{"compound": "(11-2)-oriented intermetallic Fe4Rh3 surface", "space_group": "C2/m", "method": "r2SCAN", "surface energy [J m⁻²]": 2.2}
{"compound": "(111)-oriented intermetallic Sc6Pd7Al16 surface", "space_group": "Fm-3m", "method": "r2SCAN", "surface energy [J m⁻²]": 1.4}
{"compound": "Sm5Ir3", "space_group": "P4/ncc", "system": "(110) surface", "method": "r2SCAN", "surface energy [J m⁻²]": 1.2}
{"compound": "(001)-oriented calcium tetraboride surface", "space_group": "P4/mbm", "method": "LDA", "surface energy [J m⁻²]": 2.5}
{"compound": "(001)-oriented intermetallic YPdAg surface", "space_group": "Pmma", "method": "r2SCAN", "remark": "perhaps lowered by a distortion", "surface energy [J m⁻²]": 0.9}
{"compound": "V2FeB2", "space_group": "P4/mbm", "system": "(201) surface", "method": "r2SCAN", "surface energy [J m⁻²]": 3.3}
{"compound": "nickel aluminum silicide Ni4Al3Si", "space_group": "Im-3m", "system": "(321) slab, spin polarisation off", "method": "r2SCAN", "surface energy [J m⁻²]": 1.8}
{"compound": "zirconium iron silicide Zr2Fe3Si", "space_group": "P63/mmc", "system": "(11-22) slab", "method": "r2SCAN", "surface energy [J m⁻²]": 2.3}
{"compound": "holmium rhodium germanide HoRh2Ge2", "space_group": "I4/mmm", "system": "(105) slab", "method": "r2SCAN", "surface energy [J m⁻²]": 1.4}
{"compound": "BiAlO3", "space_group": "Pcca", "system": "(101) surface", "method": "r²SCAN+rVV10", "surface energy [J m⁻²]": 0.8}
{"compound": "(10-13)-oriented BaGeTeO6 surface", "space_group": "P-6c2", "method": "r2SCAN", "surface energy [J m⁻²]": 1.0}
{"compound": "Ga4As3P", "space_group": "P-43m", "system": "(100) surface", "method": "r2SCAN", "surface energy [J m⁻²]": 1.1}
{"compound": "Cd3Bi4Sb2", "space_group": "P-1", "system": "(101) surface", "method": "r²SCAN+rVV10", "surface energy [J m⁻²]": 0.5}
{"compound": "(20-23)-oriented intermetallic YCuPb surface", "space_group": "P63mc", "method": "r2SCAN", "surface energy [J m⁻²]": 1.2}
{"compound": "(01-13)-oriented dizirconium carbide surface", "space_group": "P-3m1", "method": "r2SCAN", "surface energy [J m⁻²]": 1.7}
{"compound": "Mg3Rh3Ga", "space_group": "Cmmm", "system": "(010) surface", "method": "LDA", "surface energy [J m⁻²]": 1.6}
{"compound": "strontium gallium oxide SrGa4O7", "space_group": "C2/c", "system": "(111) slab", "method": "r²SCAN+rVV10", "surface energy [J m⁻²]": 1.2}
{"compound": "(010)-oriented intermetallic BaPt2Ga3 surface", "space_group": "Cmcm", "method": "r2SCAN", "surface energy [J m⁻²]": 0.9}
{"compound": "(201)-oriented Ba15MgO4F24 surface", "space_group": "Cm", "method": "r2SCAN", "surface energy [J m⁻²]": 0.4}
{"compound": "(111)-oriented intermetallic Sc2GaAl surface", "space_group": "Fm-3m", "method": "PBEsol", "surface energy [J m⁻²]": 1.5}
{"compound": "hafnium telluride Hf5Te", "space_group": "C2/m", "system": "(001) slab", "method": "r2SCAN", "surface energy [J m⁻²]": 0.9}
{"compound": "(0001)-oriented intermetallic Li2Cu3Zn surface", "space_group": "R-3m", "method": "r2SCAN", "surface energy [J m⁻²]": 1.1}
{"compound": "(100)-oriented ReO3-type aluminum fluoride surface", "method": "r2SCAN", "surface energy [J m⁻²]": 1.0}
{"compound": "K3PdHg2", "space_group": "Pnma", "system": "(001) surface", "method": "r2SCAN", "remark": "perhaps lowered by a distortion", "surface energy [J m⁻²]": 0.3}